Calculated properties

| Formula | Space group | System | Functional | Remark | Result |
|---|---|---|---|---|---|
| Si | Fd-3m | interstitial Mn at the Lomer edge dislocation, Burgers vector 1/2⟨110⟩, line along ⟨110⟩, glide plane (001), core structure: 5/7 ring, one defect per 15.4 Å of line | HSE06 on r²SCAN geometries | the same calculation in r2SCAN missed its lab check; may be much too strong, as the cell's other dislocations add to the shear; the crystal between the cell's cores is strongly sheared | binding energy to the dislocation (positive if they attract, Fermi level at mid-gap, charge 0 at the core and +1 in the bulk) 0.64 eV; binding energy to the dislocation (positive if they attract, charge +1) 0.59 eV; binding energy to the dislocation (positive if they attract, charge 0) 1.06 eV |
| gallium arsenide (GaAs) | F4̄3m | nitrogen on the arsenic sublattice at the As-core 30° Shockley partial dislocation, Burgers vector 1/6⟨112⟩, line along ⟨110⟩, glide plane (111), core structure: glide set, with its core atoms paired along the line, one defect per 16.0 Å of line | HSE06 on r²SCAN geometries | the same calculation in r2SCAN missed its lab check in Si; includes the potential of a charged line, which depends on the cell | binding energy to the dislocation (positive if they attract, Fermi level at mid-gap, charge -2 at the core and 0 in the bulk) 0.65 eV |
| silicon carbide (SiC) | P6₃mc | Si_C at the C core of the basal-plane 90° Shockley partial dislocation, 4H polytype, Burgers vector 1/3⟨1-100⟩, line along ⟨11-20⟩, glide plane (0001), core structure: glide set, with the single-period reconstruction, one defect per 12.3 Å of line | HSE06 on r²SCAN geometries | the same calculation in r2SCAN missed its lab check in Si; the clean core has a lower form, which was corrected for | binding energy to the dislocation (positive if they attract, Fermi level 0.51 eV above the valence band) 2.81 eV; binding energy to the dislocation (positive if they attract, Fermi level 2.61 eV above the valence band) 3.00 eV |
| molybdenum (Mo) | Im3̄m | Ru substituting for Mo at a ⟨100⟩ edge dislocation, dislocation with b = ⟨100⟩ lying along ⟨011⟩ in the (011) slip plane, defect–image distance 8.9 Å along the line | r²SCAN on PBEsol geometries | this method missed its lab check in other metals | binding energy to the dislocation (positive if they attract) 1.25 eV |
| germanium (Ge) | Fd3̄m | Te substituting for Ge at an undissociated screw dislocation, Burgers vector 1/2⟨110⟩, line along ⟨110⟩, core structure: glide set, reconstructed with a double period, one defect per 16.1 Å of line | r2SCAN | this method missed its lab check in Si; the clean core has a lower form, which was corrected for | binding energy to the dislocation (positive if they attract, Fermi level 0.05 eV above the valence band) 0.86 eV; binding energy to the dislocation (positive if they attract, Fermi level 0.15 eV above the valence band) 1.06 eV |
| aluminum nitride (AlN) | P6₃mc | substitutional Be on the Al site at a mixed-type threading dislocation with b = a + c, b = 1/3⟨11-23⟩, line direction [0001], slip plane (11̄00), lowest-energy core found, one defect every 10.0 Å along the line | HSE06 on r²SCAN geometries | the same calculation in r2SCAN missed its lab check in Si; may not be converged with the cell's size | binding energy to the dislocation (positive if they attract, charge -1) 2.08 eV; binding energy to the dislocation (positive if they attract, charge 0) 2.71 eV |
| indium phosphide (InP) | F4̄3m | vacancy on the In sublattice at the P core of the perfect 60° dislocation, Burgers vector 1/2⟨110⟩, line along ⟨110⟩, glide plane (111), core structure: glide set, with a 5/7 ring and a single period, one defect per 16.7 Å of line | HSE06 on r²SCAN geometries | the same calculation in r2SCAN missed its lab check in Si; the core shifts or is rebuilt, so it depends on the defects' spacing; includes the potential of a charged line, which depends on the cell; a neighbour fills the vacancy at the core or in the bulk | binding energy to the dislocation (positive if they attract, charge +1) 2.01 eV |
| niobium (Nb) | Im3̄m | S interstitial at the 1/2⟨111⟩ screw dislocation, b = 1/2⟨111⟩, line direction ⟨111⟩, defect spacing of 8.5 Å along the line | RPBE on PBEsol geometries | the same calculation in r2SCAN missed its lab check in other metals | binding energy to the dislocation (positive if they attract) 0.54 eV |
| boron arsenide (BAs) | F4̄3m | nitrogen on the arsenic sublattice at the As-core 90° Shockley partial dislocation, Burgers vector 1/6⟨112⟩, line along ⟨110⟩, glide plane (111), core structure: glide set, with the double-period reconstruction, one defect per 13.5 Å of line | dielectric-dependent r²SCAN hybrid on r²SCAN geometries | the same calculation in r2SCAN missed its lab check in Si; includes the potential of a charged line, which depends on the cell | binding energy to the dislocation (positive if they attract, Fermi level 46% of the way up the gap, charge -2 at the core and 0 in the bulk) 2.83 eV |
| aluminum arsenide (AlAs) | F4̄3m | C substituting for As at the Al core of a 30° Shockley partial, Burgers vector 1/6⟨112⟩, line along ⟨110⟩, glide plane (111), core structure: glide set, with its core atoms paired along the line, one defect per 16.1 Å of line | HSE06 on r²SCAN geometries | the same calculation in r2SCAN missed its lab check in Si; includes the potential of a charged line, which depends on the cell | binding energy to the dislocation (positive if they attract, Fermi level at mid-gap, charge +1 at the core and -1 in the bulk) 0.67 eV; binding energy to the dislocation (positive if they attract, charge -1) 0.15 eV |
| iridium (Ir) | Fm3̄m | Mo solute substituting for Ir at the 60° dislocation with Burgers vector 1/2⟨110⟩, slip vector 1/2⟨110⟩ on (111), line sense along ⟨110⟩, one defect per 8.1 Å of dislocation length | r²SCAN on PBEsol geometries | this method missed its lab check in other metals | binding energy to the dislocation (positive if they attract) 0.45 eV |
| GaSb | F-43m | Ge on Sb's site at the Sb core of the 30° Shockley partial, Burgers vector 1/6⟨112⟩, line along ⟨110⟩, glide plane (111), core structure: glide set, with its core atoms paired along the line, one defect per 17.3 Å of line | r2SCAN | this method missed its lab check in Si; includes the potential of a charged line, which depends on the cell | binding energy to the dislocation (positive if they attract, charge -1) 0.25 eV |